Zr₂GeAs (R3̄m) / r2SCAN meta-GGA / per-atom electron population of the occupied Zr(4d) states 3.0 / mean energy of the filled zirconium 4d states measured from the Fermi level -3.02 eV / per-atom electron population of the occupied Ge(4s) states 1.4 / mean energy of the filled germanium 4s states measured from the Fermi level -9.09 eV / per-atom electron population of the occupied Ge(4p) states 3.1 / mean energy of the filled germanium 4p states measured from the Fermi level -2.82 eV
Cs₃RbK₂I₆ (C2/m) / r2SCAN+rVV10 / per-atom electron population of the occupied Cs(5p) states 6.0 / Cs 5p-band center vs. VBM (occupied states) -6.92 eV / per-atom electron population of the occupied Rb(4p) states 6.0 / Rb 4p-band center vs. VBM (occupied states) -9.33 eV / per-atom electron population of the occupied K(3p) states 6.0 / K 3p-band center vs. VBM (occupied states) -12.25 eV
Mg(HSeO₃)₂·4H₂O (C2/c) / r2SCAN+rVV10 / per-atom electron population of the occupied H(1s) states 0.4 / H 1s-band center vs. VBM (occupied states) -6.45 eV / per-atom electron population of the occupied Se(4p) states 2.2 / Se 4p-band center vs. VBM (occupied states) -4.32 eV / per-atom electron population of the occupied O(2p) states 5.0 / O 2p-band center vs. VBM (occupied states) -2.72 eV
Ca3Rh2Ge2 (Pbcm) / r2SCAN meta-GGA / per-atom electron population of the occupied Rh(4d) states 8.7 / mean energy of the filled rhodium 4d states measured from the Fermi level -2.20 eV / per-atom electron population of the occupied Ge(4s) states 1.6 / mean energy of the filled germanium 4s states measured from the Fermi level -8.61 eV / per-atom electron population of the occupied Ge(4p) states 3.5 / mean energy of the filled germanium 4p states measured from the Fermi level -2.40 eV
ZnPuCl₆ (P3̄1m) / r2SCAN+rVV10 / per-atom electron population of the occupied Zn(3d) states 10 / Zn 3d-band center vs. VBM (occupied states) -5.46 eV / per-atom electron population of the occupied Pu(6d) states 2.2 / per-atom electron population of the occupied Pu(5f) states 4.9 / Pu 5f-band center vs. VBM (occupied states) -1.14 eV / per-atom electron population of the occupied Cl(3p) states 5.3
Sc₁₄HfIn (P4/mmm) / r2SCAN meta-GGA / per-atom electron population of the occupied Sc(3d) states 1.8 / mean energy of the filled scandium 3d states measured from the Fermi level -0.86 eV / per-atom electron population of the occupied Hf(5d) states 3.1 / mean energy of the filled hafnium 5d states measured from the Fermi level -0.99 eV / per-atom electron population of the occupied In(5s) states 1.3 / mean energy of the filled indium 5s states measured from the Fermi level -5.83 eV
C10H6N2O2 (P-1) / r2SCAN+rVV10 / per-atom electron population of the occupied N(2p) states 3.5 / N 2p-band center vs. VBM (occupied states) -3.26 eV
olivine-type cobalt(III) phosphate / r2SCAN+U / per-atom electron population of the occupied Co(3d) states 6.8 / Co 3d-band center vs. VBM (occupied states) -4.64 eV / per-atom electron population of the occupied P(3p) states 1.0 / P 3p-band center vs. VBM (occupied states) -5.12 eV / per-atom electron population of the occupied O(2p) states 5.0 / O 2p-band center vs. VBM (occupied states) -2.96 eV
Ba2CaPd3O6 (Fmmm) / r2SCAN meta-GGA / per-atom electron population of the occupied Ba(5p) states 5.9 / Ba 5p-band center vs. VBM (occupied states) -12.19 eV / per-atom electron population of the occupied Pd(4d) states 8.6 / Pd 4d-band center vs. VBM (occupied states) -2.80 eV / per-atom electron population of the occupied O(2p) states 5.1 / O 2p-band center vs. VBM (occupied states) -3.44 eV
Y₂Ni₃Cu (P6₃/mmc) / r2SCAN meta-GGA / per-atom electron population of the occupied Y(4d) states 2.3 / mean energy of the filled yttrium 4d states measured from the Fermi level -2.50 eV / per-atom electron population of the occupied Ni(3d) states 8.9 / mean energy of the filled nickel 3d states measured from the Fermi level -1.86 eV / per-atom electron population of the occupied Cu(3d) states 9.7 / mean energy of the filled copper 3d states measured from the Fermi level -3.36 eV
La₂Ir₃AgAs₄ (P4̄m2) / r2SCAN meta-GGA / per-atom electron population of the occupied Ag(4d) states 9.7 / mean energy of the filled silver 4d states measured from the Fermi level -5.53 eV / per-atom electron population of the occupied As(4s) states 1.6 / mean energy of the filled arsenic 4s states measured from the Fermi level -12.00 eV / per-atom electron population of the occupied As(4p) states 3.5 / mean energy of the filled arsenic 4p states measured from the Fermi level -4.41 eV
Pd₃Ga₇ (Im3̄m) / r2SCAN meta-GGA / per-atom electron population of the occupied Pd(4d) states 9.2 / mean energy of the filled palladium 4d states measured from the Fermi level -4.00 eV / per-atom electron population of the occupied Ga(4s) states 1.2 / mean energy of the filled gallium 4s states measured from the Fermi level -5.96 eV / per-atom electron population of the occupied Ga(4p) states 1.9 / mean energy of the filled gallium 4p states measured from the Fermi level -3.64 eV